Relaxed structures from a DFT study of MoCl5 adsorbed on Mo(321) precovered with 7.2 CH3 per nm²

They can include metastable forms and reference structures, such as a clean host or a free molecule. Learned potentials proposed many of the starting structures, and made any amorphous part.

A slab (C8Cl5H24Mo67), relaxed in rev-vdW-DF2 with the first 30 atoms held:
104
Lattice="9.9571 0 0 -1.9914 11.1768 0 0 0 25" pbc="T T F"
Mo 0 0 6
Mo 7.966 1.863 6
Mo 5.974 3.726 6
Mo 3.983 5.588 6
Mo 1.991 7.451 6
Mo 0 9.314 6
Mo 2.987 0.532 6.841
Mo 0.996 2.395 6.841
Mo 8.961 4.258 6.841
Mo 6.97 6.121 6.841
Mo 4.978 7.983 6.841
Mo 2.987 9.846 6.841
Mo 5.974 1.065 7.683
Mo 3.983 2.927 7.683
Mo 1.991 4.79 7.683
Mo 0 6.653 7.683
Mo 7.966 8.516 7.683
Mo 5.974 10.379 7.683
Mo 8.961 1.597 8.525
Mo 6.97 3.46 8.525
Mo 4.978 5.322 8.525
Mo 2.987 7.185 8.525
Mo 0.996 9.048 8.525
Mo -0.996 10.911 8.525
Mo 3.983 0.266 9.366
Mo 1.991 2.129 9.366
Mo 0 3.992 9.366
Mo 7.966 5.854 9.366
Mo 5.974 7.717 9.366
Mo 3.983 9.58 9.366
Mo 6.985 0.796 10.196
Mo 4.988 2.672 10.219
Mo 2.995 4.532 10.211
Mo 1.021 6.393 10.22
Mo -0.977 8.248 10.204
Mo 6.979 10.122 10.22
Mo 6.007 5.043 11.03
Mo 4.008 6.896 11.039
Mo 2.01 8.785 11.048
Mo 0.019 1.325 11.054
Mo 8.022 3.171 11.067
Mo 0.018 10.638 11.083
Mo 2.99 1.85 11.862
Mo 1.04 3.719 11.941
Mo -0.977 5.588 11.87
Mo 6.975 7.457 11.855
Mo 4.991 9.322 11.912
Mo 3.005 11.152 11.871
Mo 5.996 2.339 12.669
Mo -0.024 7.943 12.722
Mo 7.97 9.782 12.701
Mo 7.99 0.49 12.761
Mo 4.009 4.203 12.821
Mo 2.03 6.082 12.787
Mo 7.067 4.824 13.446
Mo 5.1 6.664 13.451
Mo 2.965 8.535 13.517
Mo 0.976 1.122 13.613
Mo 8.928 2.986 13.577
Mo 0.988 10.341 13.602
Mo 3.985 1.637 14.213
Mo 8.023 7.213 14.298
Mo 1.863 3.413 14.386
Mo 0.033 5.333 14.411
Mo 3.863 10.964 14.358
Mo 5.864 8.818 14.452
H 4.715 4.512 14.641
H 7.977 0.487 14.738
C 8.957 1.12 14.832
H 9.668 0.279 15.064
C 3.975 3.762 15.155
C 7.371 3.46 15.317
Cl 2.15 7.026 15.336
H 6.746 2.572 15.492
H 4.522 6.179 15.485
H 4.733 3.082 15.626
H 6.735 4.353 15.565
H 1.518 0.571 15.786
H 8.786 1.59 15.811
C 5.238 6.981 15.78
C 1.606 1.668 15.893
H -1.398 8.445 15.859
Mo 2.642 9.406 15.942
Cl 0.365 9.681 15.94
H 3.628 4.365 16.01
C 7.515 8.827 15.954
H 8.146 3.493 16.095
H 7.704 9.904 16.054
C 8.78 6.166 16.233
H 6.039 6.471 16.326
C 1.007 4.425 16.35
H 7.736 6.497 16.396
Cl 5.024 10.028 16.449
Cl 4.736 0.692 16.498
H 2.485 1.754 16.547
H 0.731 1.98 16.478
H 4.636 7.527 16.522
H 1.945 3.912 16.62
H 8.751 5.16 16.657
H 1.118 5.402 16.835
H 0.229 3.861 16.881
H -0.552 6.801 16.88
H 7.16 8.451 16.926
Cl 2.671 8.57 18.212

A slab (C8Cl5H24Mo67, net moment 1 μB), relaxed in rev-vdW-DF2 with the first 30 atoms held:
104
Lattice="9.9571 0 0 -1.9914 11.1768 0 0 0 25" pbc="T T F"
Mo 0 0 6
Mo 7.966 1.863 6
Mo 5.974 3.726 6
Mo 3.983 5.588 6
Mo 1.991 7.451 6
Mo 0 9.314 6
Mo 2.987 0.532 6.841
Mo 0.996 2.395 6.841
Mo 8.961 4.258 6.841
Mo 6.97 6.121 6.841
Mo 4.978 7.983 6.841
Mo 2.987 9.846 6.841
Mo 5.974 1.065 7.683
Mo 3.983 2.927 7.683
Mo 1.991 4.79 7.683
Mo 0 6.653 7.683
Mo 7.966 8.516 7.683
Mo 5.974 10.379 7.683
Mo 8.961 1.597 8.525
Mo 6.97 3.46 8.525
Mo 4.978 5.322 8.525
Mo 2.987 7.185 8.525
Mo 0.996 9.048 8.525
Mo -0.996 10.911 8.525
Mo 3.983 0.266 9.366
Mo 1.991 2.129 9.366
Mo 0 3.992 9.366
Mo 7.966 5.854 9.366
Mo 5.974 7.717 9.366
Mo 3.983 9.58 9.366
Mo 6.985 0.809 10.23
Mo 4.997 2.682 10.205
Mo 3.009 4.539 10.174
Mo 1.017 6.387 10.196
Mo -0.999 8.264 10.233
Mo 6.986 10.106 10.219
Mo 2.016 8.784 11.025
Mo 0.044 1.296 11.085
Mo 7.999 3.187 11.051
Mo 5.995 5.043 11.079
Mo 4.025 6.899 11.084
Mo 0.022 10.642 11.059
Mo 4.993 0.021 11.831
Mo 3.022 1.881 11.866
Mo 1.028 3.721 11.881
Mo 8.953 5.603 11.865
Mo 6.959 7.442 11.948
Mo 5.001 9.304 11.881
Mo 8.017 0.46 12.711
Mo 1.959 6.101 12.671
Mo -0.001 7.925 12.687
Mo 6.033 2.319 12.798
Mo 4.001 4.229 12.781
Mo 7.983 9.772 12.876
Mo 9.04 2.979 13.446
Mo 7.082 4.836 13.496
Mo 2.981 8.574 13.472
Mo 0.997 10.379 13.467
Mo 0.988 1.132 13.561
Mo 4.833 6.697 13.649
Mo 3.844 1.501 14.304
Mo 1.965 3.586 14.345
Mo 0.076 5.372 14.283
Mo 3.979 10.899 14.289
Mo 7.87 7.046 14.442
Mo 5.933 8.948 14.422
H -1.593 9.65 14.868
C -0.813 10.497 14.893
C 4.163 4.653 14.979
C 9.326 1.583 15.25
H 0.125 9.938 15.235
Cl 6.139 2.043 15.35
H 4.584 5.622 15.378
C 3.413 7.447 15.432
H 8.68 0.717 15.457
H 8.715 2.488 15.523
H 4.819 3.932 15.474
H 2.717 8.337 15.538
H 6.929 4.279 15.591
H 3.222 4.671 15.613
H 0.929 6.893 15.616
H 2.799 6.587 15.72
C 7.185 5.339 15.85
C -0.153 7.085 15.81
H -0.155 8.182 15.801
H -1.066 11.017 15.827
H 0.167 1.603 16.006
C 0.861 4.326 16.238
H 4.124 7.641 16.248
H -0.216 4.604 16.336
C 6.963 8.275 16.295
H 6.307 5.719 16.394
Mo 4.652 0.244 16.534
H 7.8 7.573 16.499
Cl 4.787 10.164 16.535
Cl 2.837 1.863 16.577
H 7.99 5.204 16.587
H 0.863 3.32 16.676
H 7.327 9.232 16.707
H -0.354 6.754 16.843
H 1.412 4.994 16.917
H 6.158 7.897 16.942
Cl 1.454 9.726 17.521
Cl 5.545 1.39 18.376

A slab (C8Cl5H24Mo67), relaxed in rev-vdW-DF2 with the first 30 atoms held:
104
Lattice="9.9571 0 0 -1.9914 11.1768 0 0 0 25" pbc="T T F"
Mo 0 0 6
Mo 7.966 1.863 6
Mo 5.974 3.726 6
Mo 3.983 5.588 6
Mo 1.991 7.451 6
Mo 0 9.314 6
Mo 2.987 0.532 6.841
Mo 0.996 2.395 6.841
Mo 8.961 4.258 6.841
Mo 6.97 6.121 6.841
Mo 4.978 7.983 6.841
Mo 2.987 9.846 6.841
Mo 5.974 1.065 7.683
Mo 3.983 2.927 7.683
Mo 1.991 4.79 7.683
Mo 0 6.653 7.683
Mo 7.966 8.516 7.683
Mo 5.974 10.379 7.683
Mo 8.961 1.597 8.525
Mo 6.97 3.46 8.525
Mo 4.978 5.322 8.525
Mo 2.987 7.185 8.525
Mo 0.996 9.048 8.525
Mo -0.996 10.911 8.525
Mo 3.983 0.266 9.366
Mo 1.991 2.129 9.366
Mo 0 3.992 9.366
Mo 7.966 5.854 9.366
Mo 5.974 7.717 9.366
Mo 3.983 9.58 9.366
Mo 6.983 0.813 10.201
Mo 4.996 2.668 10.202
Mo 2.998 4.531 10.236
Mo 1.001 6.392 10.222
Mo -0.977 8.255 10.206
Mo 6.986 10.123 10.217
Mo 4.015 6.91 11.012
Mo 2.008 8.752 11.038
Mo 0.028 10.643 11.04
Mo 0.044 1.318 11.058
Mo 7.991 3.179 11.062
Mo 6.026 5.037 11.068
Mo 4.976 9.315 11.819
Mo 5.009 0.013 11.91
Mo 2.999 1.869 11.927
Mo 0.999 3.717 11.886
Mo -0.967 5.608 11.928
Mo 6.983 7.46 11.882
Mo 4.016 4.234 12.685
Mo 8.008 9.795 12.701
Mo 7.974 0.419 12.796
Mo 6.007 2.376 12.784
Mo 2.003 6.022 12.848
Mo 0.013 7.939 12.797
Mo 8.94 2.965 13.408
Mo 3.12 8.503 13.381
Mo 5.06 6.644 13.456
Mo 0.979 10.411 13.508
Mo 1 0.997 13.604
Mo 6.951 4.868 13.591
Mo 3.924 1.726 14.338
Mo 5.96 8.988 14.315
Mo 1.799 3.476 14.391
Mo -0.067 5.292 14.406
Mo 7.971 7.234 14.421
Mo 3.846 10.761 14.374
H 8.56 0.805 14.579
H 2.754 6.414 14.668
H 6.342 2.2 14.795
C 7.097 3.073 14.891
C 7.823 0.017 15.085
H 8.027 2.518 15.213
C 1.995 5.721 15.206
C 5.412 5.402 15.385
Cl 0.446 8.842 15.372
H 6.633 10.475 15.43
H 2.939 8.108 15.507
H 4.843 4.486 15.6
H 4.733 6.255 15.632
H 2.697 4.988 15.681
C 3.748 8.862 15.688
H 6.774 3.526 15.841
Mo 2.881 0.064 15.947
Cl 0.563 0.293 16.034
H 7.639 0.564 16.026
H 1.66 6.356 16.043
H 4.602 8.25 16.038
C 0.199 3.622 16.139
H 6.213 5.506 16.129
H 0.197 2.531 16.234
H 9.095 3.896 16.238
C -1.044 6.335 16.318
C 6.938 8.415 16.329
Cl 5.24 0.641 16.535
Cl 2.981 2.557 16.498
H -0.105 5.801 16.544
H 7.918 8.806 16.631
H 3.381 9.379 16.59
H -0.87 7.283 16.839
H 6.734 7.463 16.838
H 6.233 9.122 16.802
H 8.139 5.775 16.864
H 0.724 4.036 17.015
Cl 0.921 10.385 18.213

A slab (C8Cl5H24Mo67), relaxed in rev-vdW-DF2 with the first 30 atoms held:
104
Lattice="9.9571 0 0 -1.9914 11.1768 0 0 0 25" pbc="T T F"
Mo 0 0 6
Mo 7.966 1.863 6
Mo 5.974 3.726 6
Mo 3.983 5.588 6
Mo 1.991 7.451 6
Mo 0 9.314 6
Mo 2.987 0.532 6.841
Mo 0.996 2.395 6.841
Mo 8.961 4.258 6.841
Mo 6.97 6.121 6.841
Mo 4.978 7.983 6.841
Mo 2.987 9.846 6.841
Mo 5.974 1.065 7.683
Mo 3.983 2.927 7.683
Mo 1.991 4.79 7.683
Mo 0 6.653 7.683
Mo 7.966 8.516 7.683
Mo 5.974 10.379 7.683
Mo 8.961 1.597 8.525
Mo 6.97 3.46 8.525
Mo 4.978 5.322 8.525
Mo 2.987 7.185 8.525
Mo 0.996 9.048 8.525
Mo -0.996 10.911 8.525
Mo 3.983 0.266 9.366
Mo 1.991 2.129 9.366
Mo 0 3.992 9.366
Mo 7.966 5.854 9.366
Mo 5.974 7.717 9.366
Mo 3.983 9.58 9.366
Mo 6.987 0.813 10.209
Mo 4.995 2.664 10.195
Mo 2.998 4.53 10.22
Mo 0.996 6.393 10.215
Mo -0.978 8.251 10.212
Mo 6.987 10.128 10.22
Mo 4.015 6.901 11.009
Mo 2.01 8.754 11.033
Mo 0.026 10.641 11.041
Mo 0.033 1.329 11.093
Mo 7.994 3.174 11.067
Mo 6.035 5.034 11.063
Mo 4.979 9.314 11.821
Mo 5.011 0.007 11.914
Mo 3.012 1.836 11.892
Mo 1.005 3.719 11.88
Mo 6.979 7.466 11.883
Mo -0.967 5.589 11.954
Mo 4.006 4.215 12.671
Mo 8.001 9.796 12.709
Mo 7.985 0.42 12.812
Mo 6.007 2.377 12.764
Mo 2.006 6.053 12.823
Mo 0.021 7.941 12.791
Mo 5.058 6.642 13.449
Mo 3.121 8.495 13.385
Mo 0.986 10.387 13.504
Mo 1.042 1.007 13.599
Mo 8.958 3.014 13.602
Mo 6.937 4.872 13.574
Mo 2.01 3.506 14.235
Mo 5.957 8.986 14.325
Mo 3.915 1.69 14.358
Mo -0.136 5.272 14.397
Mo 7.978 7.247 14.435
Mo 3.849 10.746 14.377
H 8.555 0.79 14.606
H 6.08 2.284 14.748
H 2.669 6.422 14.661
C 6.963 3.036 14.851
C 7.819 0 15.109
C 1.963 5.651 15.18
H 7.717 2.35 15.277
Cl 0.414 8.802 15.346
C 5.396 5.441 15.394
H 6.641 10.463 15.437
H 2.941 8.091 15.515
H 4.824 4.529 15.617
H 4.711 6.297 15.619
H 6.66 3.62 15.731
H 2.734 4.987 15.652
C 3.735 8.861 15.701
H -0.361 2.4 15.804
Mo 2.856 0.03 15.944
C -0.309 3.499 15.912
H 1.588 6.249 16.028
Cl 0.554 0.291 16.051
H 7.633 0.524 16.063
H 6.189 5.56 16.145
H 4.594 8.267 16.07
C -1.058 6.299 16.333
C 6.947 8.394 16.34
Cl 5.206 0.679 16.502
Cl 2.863 2.528 16.506
H 8.77 3.79 16.506
H 0.571 3.612 16.561
H -0.176 5.671 16.56
H 3.346 9.381 16.592
H 7.931 8.764 16.658
H 6.257 9.129 16.792
H 8.077 5.794 16.862
H -0.816 7.227 16.864
H 6.709 7.459 16.863
Cl 0.97 10.287 18.186

A slab (C8Cl5H24Mo67), relaxed in rev-vdW-DF2 with the first 30 atoms held:
104
Lattice="9.9571 0 0 -1.9914 11.1768 0 0 0 25" pbc="T T F"
Mo 0 0 6
Mo 7.966 1.863 6
Mo 5.974 3.726 6
Mo 3.983 5.588 6
Mo 1.991 7.451 6
Mo 0 9.314 6
Mo 2.987 0.532 6.841
Mo 0.996 2.395 6.841
Mo 8.961 4.258 6.841
Mo 6.97 6.121 6.841
Mo 4.978 7.983 6.841
Mo 2.987 9.846 6.841
Mo 5.974 1.065 7.683
Mo 3.983 2.927 7.683
Mo 1.991 4.79 7.683
Mo 0 6.653 7.683
Mo 7.966 8.516 7.683
Mo 5.974 10.379 7.683
Mo 8.961 1.597 8.525
Mo 6.97 3.46 8.525
Mo 4.978 5.322 8.525
Mo 2.987 7.185 8.525
Mo 0.996 9.048 8.525
Mo -0.996 10.911 8.525
Mo 3.983 0.266 9.366
Mo 1.991 2.129 9.366
Mo 0 3.992 9.366
Mo 7.966 5.854 9.366
Mo 5.974 7.717 9.366
Mo 3.983 9.58 9.366
Mo 6.985 0.793 10.202
Mo 4.994 2.653 10.205
Mo 2.994 4.533 10.226
Mo 1.015 6.39 10.221
Mo -0.981 8.253 10.203
Mo 6.984 10.119 10.223
Mo 6.009 5.04 11.021
Mo 4.005 6.912 11.028
Mo 2.008 8.786 11.048
Mo 0.02 1.327 11.052
Mo 8.02 3.169 11.07
Mo 0.016 10.647 11.095
Mo 2.988 1.852 11.878
Mo 1.021 3.719 11.945
Mo -0.971 5.587 11.868
Mo 6.969 7.452 11.857
Mo 4.992 9.314 11.913
Mo 3 11.156 11.878
Mo 5.95 2.37 12.688
Mo 3.99 4.224 12.687
Mo -0.023 7.945 12.719
Mo 7.972 9.781 12.701
Mo 7.985 0.492 12.751
Mo 2.032 6.076 12.798
Mo 5.084 6.61 13.448
Mo 7.061 4.818 13.453
Mo 2.957 8.528 13.509
Mo 0.998 1.15 13.644
Mo 8.945 2.99 13.571
Mo 0.995 10.363 13.608
Mo 4.008 1.743 14.269
Mo 8.03 7.213 14.285
Mo 3.869 10.957 14.34
Mo 1.912 3.407 14.436
Mo 0.045 5.334 14.418
Mo 5.835 8.787 14.444
H 7.926 0.508 14.712
C 8.929 1.116 14.803
H 9.617 0.254 15.015
C 7.418 3.482 15.326
Cl 2.137 7.021 15.325
H 4.776 5.977 15.412
H 6.799 2.595 15.522
H 5.004 3.539 15.557
H 6.786 4.378 15.577
C 3.92 3.499 15.746
H 3.626 4.562 15.653
H 1.372 0.548 15.791
H 8.769 1.568 15.793
C 5.227 6.954 15.767
H -1.387 8.485 15.782
C 1.502 1.64 15.92
C 7.52 8.85 15.905
Mo 2.643 9.411 15.927
Cl 0.372 9.708 15.95
H 7.703 9.929 15.995
H 8.208 3.524 16.089
C 8.784 6.194 16.225
C 0.979 4.432 16.359
H 7.734 6.526 16.355
H 6.048 6.618 16.41
H 4.447 7.353 16.429
Cl 5.015 9.975 16.45
Cl 4.755 0.686 16.463
H 0.637 1.976 16.504
H 2.386 1.668 16.566
H 1.908 3.909 16.639
H 8.742 5.206 16.687
H 3.766 3.189 16.793
H 0.189 3.873 16.878
H 1.102 5.404 16.854
H -0.561 6.851 16.862
H 7.203 8.482 16.893
Cl 2.648 8.567 18.198

A slab (C8Cl5H24Mo67), relaxed in rev-vdW-DF2 with the first 30 atoms held:
104
Lattice="9.9571 0 0 -1.9914 11.1768 0 0 0 25" pbc="T T F"
Mo 0 0 6
Mo 7.966 1.863 6
Mo 5.974 3.726 6
Mo 3.983 5.588 6
Mo 1.991 7.451 6
Mo 0 9.314 6
Mo 2.987 0.532 6.841
Mo 0.996 2.395 6.841
Mo 8.961 4.258 6.841
Mo 6.97 6.121 6.841
Mo 4.978 7.983 6.841
Mo 2.987 9.846 6.841
Mo 5.974 1.065 7.683
Mo 3.983 2.927 7.683
Mo 1.991 4.79 7.683
Mo 0 6.653 7.683
Mo 7.966 8.516 7.683
Mo 5.974 10.379 7.683
Mo 8.961 1.597 8.525
Mo 6.97 3.46 8.525
Mo 4.978 5.322 8.525
Mo 2.987 7.185 8.525
Mo 0.996 9.048 8.525
Mo -0.996 10.911 8.525
Mo 3.983 0.266 9.366
Mo 1.991 2.129 9.366
Mo 0 3.992 9.366
Mo 7.966 5.854 9.366
Mo 5.974 7.717 9.366
Mo 3.983 9.58 9.366
Mo 6.993 0.813 10.195
Mo 4.996 2.681 10.212
Mo 3 4.532 10.229
Mo 1.001 6.39 10.191
Mo -0.982 8.267 10.215
Mo 6.984 10.12 10.214
Mo 0.041 1.317 11.043
Mo 2.018 8.767 11.042
Mo 0.023 10.642 11.039
Mo 8.002 3.185 11.069
Mo 6.009 5.059 11.088
Mo 4.039 6.904 11.052
Mo 5.005 9.318 11.838
Mo 5.019 0.027 11.851
Mo 2.975 1.864 11.918
Mo 1.006 3.718 11.863
Mo -0.963 5.597 11.915
Mo 6.962 7.431 11.924
Mo 5.954 2.358 12.738
Mo 4.021 4.2 12.695
Mo -0.011 7.949 12.742
Mo 8.01 9.836 12.744
Mo 7.99 0.488 12.812
Mo 2.013 6.052 12.781
Mo 3.013 8.564 13.35
Mo 9.008 2.967 13.432
Mo 0.981 10.378 13.528
Mo 1.037 1.033 13.577
Mo 6.975 4.757 13.602
Mo 5.06 6.72 13.668
Mo 3.856 10.93 14.236
Mo 5.892 9.079 14.304
Mo 3.99 1.629 14.381
Mo 1.942 3.439 14.412
Mo 0.04 5.317 14.365
Mo 8.01 7.287 14.37
H 2.783 6.487 14.531
H 8.595 0.869 14.642
C 7.818 0.127 15.127
C 2.072 5.732 15.077
C 7.596 3.307 15.289
C 5.526 5.068 15.312
H 5.284 4.005 15.398
H 2.821 4.978 15.427
H 4.527 5.536 15.408
H 6.739 2.634 15.451
H 8.492 2.65 15.452
Cl 1.871 9.083 15.497
Mo -0.534 9.253 15.496
H 6.544 10.724 15.734
C 4.614 7.71 15.806
Cl 0.881 0.424 15.947
H 7.337 0.779 15.874
H 1.837 6.296 15.993
H 3.587 7.41 16.034
H 7.65 4.012 16.131
H 4.598 8.787 16.111
C 3.205 2.878 16.236
C 0.568 3.783 16.241
H 6.083 5.395 16.205
C 5.021 0.546 16.257
H 4.294 2.635 16.252
H -0.408 4.308 16.31
Cl -0.466 6.814 16.31
Cl 7.226 8.698 16.436
H 0.313 2.751 16.514
H 5.266 7.207 16.529
H 3.559 10.769 16.485
H 4.024 0.383 16.7
H 5.554 1.307 16.849
H 3.236 3.835 16.774
H 2.699 2.154 16.891
H 1.176 4.226 17.042
Cl 0.024 9.5 17.877

A slab (C8Cl5H24Mo67), relaxed in rev-vdW-DF2 with the first 30 atoms held:
104
Lattice="9.9571 0 0 -1.9914 11.1768 0 0 0 25" pbc="T T F"
Mo 0 0 6
Mo 7.966 1.863 6
Mo 5.974 3.726 6
Mo 3.983 5.588 6
Mo 1.991 7.451 6
Mo 0 9.314 6
Mo 2.987 0.532 6.841
Mo 0.996 2.395 6.841
Mo 8.961 4.258 6.841
Mo 6.97 6.121 6.841
Mo 4.978 7.983 6.841
Mo 2.987 9.846 6.841
Mo 5.974 1.065 7.683
Mo 3.983 2.927 7.683
Mo 1.991 4.79 7.683
Mo 0 6.653 7.683
Mo 7.966 8.516 7.683
Mo 5.974 10.379 7.683
Mo 8.961 1.597 8.525
Mo 6.97 3.46 8.525
Mo 4.978 5.322 8.525
Mo 2.987 7.185 8.525
Mo 0.996 9.048 8.525
Mo -0.996 10.911 8.525
Mo 3.983 0.266 9.366
Mo 1.991 2.129 9.366
Mo 0 3.992 9.366
Mo 7.966 5.854 9.366
Mo 5.974 7.717 9.366
Mo 3.983 9.58 9.366
Mo 6.984 0.805 10.23
Mo 5.002 2.668 10.21
Mo 2.999 4.536 10.223
Mo 1.007 6.388 10.2
Mo -0.989 8.261 10.211
Mo 6.972 10.125 10.212
Mo 0.033 1.308 11.037
Mo 7.992 3.175 11.043
Mo 0.018 10.647 11.023
Mo 6.009 5.043 11.073
Mo 4.016 6.917 11.052
Mo 2.026 8.758 11.072
Mo 1.004 3.712 11.841
Mo 5.029 0.021 11.897
Mo 3.002 1.861 11.877
Mo -0.998 5.606 11.881
Mo 6.973 7.485 11.921
Mo 4.983 9.298 11.905
Mo 3.987 4.197 12.706
Mo -0.016 7.964 12.726
Mo 8.013 9.823 12.745
Mo 8 0.414 12.836
Mo 5.971 2.401 12.831
Mo 1.968 6.051 12.808
Mo 8.978 2.962 13.385
Mo 0.978 10.426 13.45
Mo 1.041 1.081 13.544
Mo 6.969 4.832 13.513
Mo 4.975 6.602 13.539
Mo 3.028 8.499 13.494
Mo 1.909 3.416 14.326
Mo -0.01 5.289 14.29
Mo 3.861 10.918 14.343
Mo 3.941 1.685 14.368
Mo 7.96 7.298 14.371
Mo 5.778 9.121 14.491
H 8.613 0.869 14.671
H 2.181 5.973 14.837
C 3.05 6.726 14.898
H 6.541 2.308 15.006
C 7.291 3.14 14.988
C 7.833 0.166 15.175
H 3.858 6.031 15.227
H 8.265 2.62 15.258
Mo -0.528 9.308 15.433
Cl 1.827 9.444 15.477
C 6.173 5.752 15.569
H 6.561 10.646 15.671
H 2.786 7.269 15.817
Cl 0.893 0.499 15.949
H 7.108 3.698 15.916
H 5.636 4.862 15.917
H 5.56 6.612 15.884
H 7.485 0.776 16.025
C 3.466 3.269 16.012
H 3.143 4.331 16.021
H 4.565 3.346 16.058
Cl -0.123 6.91 16.14
C 0.588 4.001 16.164
H 7.066 5.832 16.217
C 4.991 0.838 16.263
H -0.498 4.185 16.318
H 0.692 2.923 16.387
Cl 7.337 8.593 16.405
C 4.674 8.981 16.548
H 3.508 11.107 16.637
H 3.973 0.738 16.688
H 3.598 9.07 16.698
H 5.501 1.679 16.755
H 3.104 2.816 16.948
H 1.12 4.569 16.942
H 4.922 7.97 16.912
H 5.148 9.684 17.251
Cl -0.009 9.512 17.853

A slab (C8H24Mo66), relaxed in rev-vdW-DF2 with the first 30 atoms held:
98
Lattice="9.9571 0 0 -1.9914 11.1768 0 0 0 25" pbc="T T F"
Mo 0 0 6
Mo 7.966 1.863 6
Mo 5.974 3.726 6
Mo 3.983 5.588 6
Mo 1.991 7.451 6
Mo 0 9.314 6
Mo 2.987 0.532 6.841
Mo 0.996 2.395 6.841
Mo 8.961 4.258 6.841
Mo 6.97 6.121 6.841
Mo 4.978 7.983 6.841
Mo 2.987 9.846 6.841
Mo 5.974 1.065 7.683
Mo 3.983 2.927 7.683
Mo 1.991 4.79 7.683
Mo 0 6.653 7.683
Mo 7.966 8.516 7.683
Mo 5.974 10.379 7.683
Mo 8.961 1.597 8.525
Mo 6.97 3.46 8.525
Mo 4.978 5.322 8.525
Mo 2.987 7.185 8.525
Mo 0.996 9.048 8.525
Mo -0.996 10.911 8.525
Mo 3.983 0.266 9.366
Mo 1.991 2.129 9.366
Mo 0 3.992 9.366
Mo 7.966 5.854 9.366
Mo 5.974 7.717 9.366
Mo 3.983 9.58 9.366
Mo 6.982 0.803 10.224
Mo 5 2.662 10.216
Mo 3.002 4.531 10.247
Mo 1.011 6.381 10.199
Mo -0.984 8.256 10.203
Mo 6.988 10.13 10.208
Mo 0.035 1.321 11.05
Mo 7.98 3.18 11.056
Mo 5.996 5.03 11.09
Mo 4.018 6.898 11.071
Mo 2.031 8.741 11.054
Mo 0.049 10.628 11.052
Mo 5.011 0.008 11.898
Mo 3 1.863 11.897
Mo 1.011 3.743 11.86
Mo -0.994 5.605 11.866
Mo 6.988 7.454 11.885
Mo 4.997 9.283 11.885
Mo 0.038 7.968 12.723
Mo 8.041 9.788 12.73
Mo 8.037 0.42 12.796
Mo 5.978 2.366 12.842
Mo 3.975 4.182 12.756
Mo 1.986 6.065 12.84
Mo 1.019 1.132 13.434
Mo 8.971 2.977 13.421
Mo 3.015 8.613 13.466
Mo 0.958 10.399 13.453
Mo 6.958 4.839 13.578
Mo 4.929 6.611 13.575
Mo 7.908 7.218 14.205
Mo -0.025 5.292 14.278
Mo 3.852 10.857 14.326
Mo 3.901 1.537 14.375
Mo 1.902 3.396 14.37
Mo 5.894 9.071 14.358
H 8.673 0.842 14.722
H 6.468 2.127 14.864
C 7.14 3.051 14.94
H 2.059 6.215 14.925
C 2.978 6.894 14.925
C 8.005 0.018 15.177
H 8.139 2.606 15.266
H 2.59 7.839 15.416
C 6.365 5.924 15.528
H 3.602 6.412 15.694
H 5.427 6.491 15.722
H 6.793 10.564 15.677
H 6.798 3.491 15.887
H 7.462 0.521 16.002
H 3.371 4.197 16.024
H 7.129 6.604 16.041
H 4.603 2.989 16.101
C 3.499 3.094 16.054
C 4.704 0.277 16.221
C 0.681 4.275 16.212
H 6.308 5.089 16.24
H 3.617 0.381 16.437
H -0.39 4.577 16.373
H 2.902 10.379 16.441
C 5.343 8.79 16.531
H 0.704 3.237 16.596
H 4.592 8.019 16.76
H 1.289 4.91 16.877
H 5.252 0.886 16.959
H 3.08 2.721 17.001
H 6.299 8.469 16.989
H 5.043 9.705 17.065
